First-principles data

DFT (LDA) predicts that tetragonal Fe$_3$Ni$_2$Pt (110) (P4/mmm, #123) (thickness t = 3.6 Å) has an E$_{vac}$ − E$_F$ of 4.7 eV. DFT-HSE06 predicts that tetragonal AuCuPd$_4$ (110) (P4/mmm, #123) (thickness t = 11.7 Å) has an E$_{vac}$ − E$_F$ of 5.1 eV. DFT-r2SCAN gives Zn substituting for Si (next to 5 Ir and 4 Ta) in TaIrSi (P21/m) (1 in 12) a DOS within ~0.4 eV of E$_F$ of 0.388 states/eV per atom. MACE-MPA-0 (machine-learned potential) gives orthorhombic Ge$_2$La$_3$Pt$_4$Si$_2$ (Immm, #71) an average volume per atom of 21 Å^3/atom. DFT-HSE06 predicts that tetragonal CaGa$_2$Pt$_2$ (P4/nmm, #129) has a calculated electronic band gap of 0.0 eV. DFT-HSE06 gives cubic OSc$_6$Sn$_2$ (Fm$\bar{3}$m, #225) a calculated electronic band gap of 0.0 eV. vdW-DF-cx gives a substitutional Rh impurity at the Te site (Rh$_{Te}$) in trigonal InSiTe$_3$ (P$\bar{3}$1m, #162) (substituted fraction x = 1/18) a net μ$_{spin}$ per cell of 0.996 Bohr magnetons and a highest spin magnetic moment among all atomic sites of 0.493 Bohr magnetons. DFT-r2SCAN gives a substitutional Au impurity at the Ag site (Au$_{Ag}$) in monoclinic AgAl$_3$Ti$_2$ (C2/m, #12) (substituted fraction x = 1/6) a DOS within ~0.4 eV of E$_F$ of 0.478 states/eV per atom. HISS gives orthorhombic CoO$_4$V (110) (Cmcm, #63) (thickness t = 13.5 Å) a highest spin magnetic moment among all atomic sites of 0.777 Bohr magnetons. DFT-PBEsol gives a neutral vacant N site (Va$_{N}$) (site 3 of 5) in monoclinic Al$_5$InN$_5$P (Cm, #8) (calculated in a cell of 36 atoms) a DOS within ~0.4 eV of E$_F$ of 0.118 states/eV per atom. HSE03 gives orthorhombic Fe$_4$Ni$_5$Pd (Pmmm, #47) a calculated electronic band gap of 0.0 eV. PET-OMat-S (machine-learned potential) predicts that rhombohedral Ir$_4$Rh (10$\bar{1}$1) (R$\bar{3}$m, #166) (thickness t = 7.0 Å) has a surface energy per unit area of 2.8 J/m^2. DFT-r2SCAN gives a substitutional In impurity at the Pd site (In$_{Pd}$) (next to 4 Ag, 2 Nb and 6 Pd) in tetragonal Ag$_2$NbPd$_5$ (I4/mmm, #139) (substituted fraction x = 1/20) a DOS within ~0.4 eV of E$_F$ of 0.457 states/eV per atom. HSE12s predicts that monoclinic Cd$_4$SSe$_3$ (010) (C2/m, #12) (thickness t = 3.9 Å) (remark: doubtful: this k-mesh is coarse for a metal) has an ionization potential of 5.8 eV. DFT-HSE06 predicts that orthorhombic HgMgS$_2$ (100) (Pna2$_1$, #33) (thickness t = 10.6 Å) has an average nearest-neighbor distance of 2.417 Å, a film thickness measured between the outermost atomic centers of 8.766 Å and a shortest interatomic contact of 2.341 Å. AM05 gives rhombohedral BaMgPdSr (11$\bar{2}$0) (R3m, #160) (thickness t = 4.6 Å) an E$_{vac}$ − E$_F$ of 1.4 eV. vdW-DF2 predicts that Pt substituting for Au (6-fold site) in Au7ZnIn2Sb2 (Fmmm) (1 in 14) (remark: doubtful: it includes the strain energy of another functional's geometry) has an energy of substitution of -0.7 eV. DFT-PBEsol predicts that a substitutional Ti impurity at the Nb site (Ti$_{Nb}$) (site 3 of 6) in triclinic Nb$_3$S$_5$ (P1, #1) (substituted fraction x = 1/12) has a calculated energy gap between occupied and unoccupied states of 0.000 eV. DFT-r2SCAN predicts that tetragonal EuSn$_2$Zn$_2$ (100) (P4/nmm, #129) (thickness t = 6.8 Å) (remark: doubtful) has a DOS within ~0.2 eV of E$_F$ of 0.718 states/eV per atom. DFT-PBEsol gives a substitutional O impurity at the N site (O$_{N}$) in hexagonal GeHf$_2$N (P6$_3$/mmc, #194) (substituted fraction x = 1/8) a DOS within ~0.4 eV of E$_F$ of 0.402 states/eV per atom. r2SCAN+rVV10 gives monoclinic O$_3$OsSr (001) (C2/m, #12) (thickness t = 4.1 Å) an electron affinity (EA) of 3.7 eV. DSH gives a substitutional In impurity at the W site (In$_{W}$) in trigonal Mo$_3$Se$_7$TeW (P3m1, #156) (substituted fraction x = 1/4) (remark: doubtful: the moment doesn't fit the electron count, so bands are partly filled on this k-mesh) a net μ$_{spin}$ per cell of 1.5 Bohr magnetons and a highest spin magnetic moment among all atomic sites of 0.201 Bohr magnetons. rMS-RPBEl gives rhombohedral Pt$_3$S$_4$SeTe (R3, #146) (remark: doubtful: it includes the strain energy of another functional's geometry) a ΔH$_f$ of -0.2 eV atom⁻¹. vdW-DF3-opt2 predicts that YNiAl2 (Cmcm) has an average volume per atom of 18 Å^3/atom. HISS+SOC predicts that orthorhombic Hg$_3$S$_2$Se (010) (Cmc2$_1$, #36) (thickness t = 7.3 Å) has a calculated direct gap E$_g$,dir of 1.816 eV. DFT-PBEsol gives tetragonal Cu$_4$FeGa$_6$Mn (I4/mmm, #139) (remark: doubtful: the cell and its end members may not have kept one structure) an alloy formation enthalpy from the P4/mmm parent compounds FeCu$_2$Ga$_3$ and MnCu$_2$Ga$_3$ of 19.78 meV per atom. DFT-PBEsol predicts that cubic CoV (110) (Pm$\bar{3}$m, #221) (thickness t = 8.1 Å) has a net magnetic moment μ of 0.5 μ_B/atom. N12 predicts that trigonal Bi$_2$NiPt (11$\bar{2}$0) (P$\bar{3}$m1, #164) (thickness t = 8.5 Å) has an E$_{vac}$ − E$_F$ of 4.0 eV. DFT-r2SCAN predicts that monoclinic CuPt$_4$Sn (100) (C2/m, #12) (thickness t = 8.8 Å) has an E$_{vac}$ − E$_F$ of 5.1 eV. r2SCAN+rVV10 gives SrNi2In2 (C2/m) a DOS within ~0.2 eV of E$_F$ of 0.630 states/eV per atom. MACE-MPA-0 (machine-learned potential) gives rhombohedral Co$_2$Fe$_2$Ni (11$\bar{2}$0) (R3m, #160) (thickness t = 6.2 Å) a surface energy per unit area of 2.3 J/m^2. TASK predicts that tetragonal HgSSe$_2$Zn$_2$ (100) (I$\bar{4}$m2, #119) (thickness t = 8.0 Å) has a calculated direct gap E$_g$,dir of 1.958 eV.